First-principles data

HfZr₃Se₄S₄ (space group C2) by PBE (remark: doubtful: it includes the strain energy of another functional's geometry) => energy of mixing from HfZr3S8 and HfZr3Se8 in the C222 structure 16.30 meV/atom